Simulation summary

According to r2SCAN+rVV10, orthorhombic Pr₃SiS₂ (Immm) (spin polarization neglected) has a density ρ of 5.52 g/cm3 and a Fermi-level density of states of 0.29 per eV per atom. According to DFT-r2SCAN, B2CS (I-42d) has a density ρ of 3.09 g/cm3, an energy above the convex hull of competing phases of 78 meV/atom and an E_coh per atom of 5.94 eV atom⁻¹. At the DFT-r2SCAN level, periclase (MgO) shows a density ρ of 3.58 g/cm3 and an energy above the convex hull of competing phases of -1559 meV/atom. Measurements on it find a density of 3.6 g/cm³ (periclase, 298 K). At the r2SCAN+D4 level, rhombohedral AlCuP₂S₆ (R3) shows a density ρ of 2.88 g/cm3 and an energy above the convex hull of competing phases of 3 meV/atom. At the DFT-r2SCAN level, tetragonal Ir₄SrGe₆ (I4̄2m) shows a density ρ of 10.76 g/cm3, an energy above the convex hull of competing phases of 9 meV/atom, an E_coh per atom of 5.33 eV atom⁻¹ and a Fermi-level density of states of 0.16 per eV per atom. At the rev-vdW-DF2 level, monoclinic TlAsO₂ (Cc) shows a density ρ of 6.77 g/cm3 and an energy above the convex hull of competing phases of -29 meV/atom. At the DFT-r2SCAN level, trigonal Ti₂Al₂BaO₈ (P3̄) shows a density ρ of 3.24 g/cm3, an energy above the convex hull of competing phases of 60 meV/atom and an E_coh per atom of 6.48 eV atom⁻¹. According to DFT-r2SCAN, ZnZrF6 (R-3) has a density ρ of 3.82 g/cm3, an energy above the convex hull of competing phases of 15 meV/atom and an E_coh per atom of 5.04 eV atom⁻¹. At the DFT-PBEsol level, tetragonal ScLaSb (I4/mmm) shows a density ρ of 6.12 g/cm3, an energy above the convex hull of competing phases of -22 meV/atom and a Fermi-level density of states of 1.31 per eV per atom. According to DFT-r2SCAN, tetragonal Mn₂BaGe₂ (I4/mmm) has a density ρ of 5.94 g/cm3, an energy above the convex hull of competing phases of -60 meV/atom, an E_coh per atom of 3.74 eV atom⁻¹ and a Fermi-level density of states of 0.18 per eV per atom. At the r2SCAN+U level, perovskite CrNdO₃ shows a density ρ of 7.02 g/cm3 and an energy above the convex hull of competing phases of -116 meV/atom. Experimentally, it has a density of 7.088 g/cm³ (perovskite, from unit-cell volume). At the r2SCAN+rVV10 level, trigonal Ti₆N (P3̄1m) shows a density ρ of 4.68 g/cm3, an energy above the convex hull of competing phases of 24 meV/atom, an E_coh per atom of 5.52 eV atom⁻¹ and a Fermi-level density of states of 0.75 per eV per atom. According to DFT-r2SCAN, monoclinic TiAg₂Se₃ (C2/m) has a density ρ of 6.22 g/cm3, an energy above the convex hull of competing phases of 61 meV/atom and an E_coh per atom of 3.66 eV atom⁻¹. At the r2SCAN+rVV10 level, rhombohedral Bi2Te3 (R-3m) (no spin) shows a density ρ of 7.59 g/cm3 and an E_coh per atom of 2.79 eV atom⁻¹. Experiment gives Bi2Te3 (R-3m) a cohesive energy of 2.34 eV per atom (heats of formation). Experiment gives Bi2Te3 (rhombohedral, R-3m) a density of 7.85 g/cm³. According to DFT-r2SCAN, tetragonal Al₄CoFe₃ (I4/mmm) has a density ρ of 5.69 g/cm3, an energy above the convex hull of competing phases of 56 meV/atom, an E_coh per atom of 4.40 eV atom⁻¹ and a Fermi-level density of states of 0.40 per eV per atom. At the DFT-r2SCAN level, cubic AlInNb₆ (Pm3̄) shows a density ρ of 8.04 g/cm3, an energy above the convex hull of competing phases of 36 meV/atom, an E_coh per atom of 5.69 eV atom⁻¹ and a Fermi-level density of states of 1.38 per eV per atom.